According to DFT (PBEsol), Sn incorporated on the Sb sublattice (Sn_{Sb}) in CuYbSb in Cmc2₁, No. 36 (1 in 8) (remark: doubtful) has a substitution energy of 0.32 eV.

At the r2SCAN meta-GGA level, Fe incorporated on the Ga sublattice (Fe_{Ga}) in hexagonal GaYO₃ in P6₃cm, No. 185 (1 in 6) shows a substitution energy of 1.10 eV.

At the HSE06 hybrid DFT level, As incorporated on the Se sublattice (As_{Se}) in sodium diselenide in P6₃/mmc, No. 194 (1 in 16) (remark: doubtful: it includes the strain energy of another functional's geometry) shows a substitution energy of 1.85 eV.

According to HSE06 hybrid DFT, Ga incorporated on the Pt sublattice (Ga_{Pt}) in In₂Pt₃ in P6₃/mmc, No. 194 (1 in 24) (remark: doubtful: it includes the strain energy of another functional's geometry) has a substitution energy of 0.56 eV.

At the PBEsol+D3(BJ) level, Si incorporated on the Ge sublattice (Si_{Ge}) in gamma-magnesium orthogermanate (1 in 8) shows a substitution energy of -3.04 eV.

At the MS0 level, Ga substituting for Si (site 1 of 2) in HfWSi2C4 in P3m1 (1 in 8) (remark: doubtful: it includes the strain energy of another functional's geometry) shows a substitution energy of 1.49 eV.

At the r2SCAN meta-GGA level, Hf substituting for Y in YIr2Si2 in Cmme (1 in 6) shows a substitution energy of 1.19 eV.

At the r²SCAN+D3(BJ) level, Cl substituting for Se (site 2 of 4) in Hf2ZrSnSe8 in P2/m (1 in 16) (remark: doubtful: it includes the strain energy of another functional's geometry) shows a substitution energy of -1.32 eV.

At the SevenNet-0 (machine-learned potential) level, Ca incorporated on the Rb sublattice (Ca_{Rb}) (site 2 of 2) in ordered Rb₀.₈K₀.₂H in R3̄m, No. 166 (1 in 12) shows a substitution energy of -1.05 eV.

At the MACE-MPA-0 (machine-learned potential) level, Fe incorporated on the Mn sublattice (Fe_{Mn}) in ordered Zr₀.₅Ti₁.₅Mn in P4/mmm, No. 123 (1 in 8) shows a substitution energy of -0.20 eV.

At the rVV10 level, W incorporated on the Mo sublattice (W_{Mo}) in CuPt₂Mo in P4/mmm, No. 123 (1 in 8) (remark: doubtful: it includes the strain energy of another functional's geometry) shows a substitution energy of 0.10 eV.

At the rVV10 level, Pt incorporated on the Sb sublattice (Pt_{Sb}) (site 3 of 3) in SbTe in P3̄m1, No. 164 (1 in 18) (remark: doubtful) shows a substitution energy of 0.65 eV.

According to MACE-MPA-0 (machine-learned potential), Nb incorporated on the Ta sublattice (Nb_{Ta}) (12-fold site) in Ta₃B₄ in Immm, No. 71 (1 in 15) has a substitution energy of -0.11 eV.

At the SCAN+rVV10 level, Ce incorporated on the Ta sublattice (Ce_{Ta}) in α-tantalum hemicarbide (1 in 18) (remark: doubtful: it includes the strain energy of another functional's geometry) shows a substitution energy of 3.12 eV.

At the r2SCAN meta-GGA level, Pt incorporated on the Ni sublattice (Pt_{Ni}) in Ga₅Ni in I4/mcm, No. 140 (1 in 4) shows a substitution energy of -0.86 eV.

According to r2SCAN meta-GGA, Ni incorporated on the Ge sublattice (Ni_{Ge}) in alpha-quartz germanium dioxide in P3₁21, No. 152 (1 in 9) has a substitution energy of 4.94 eV.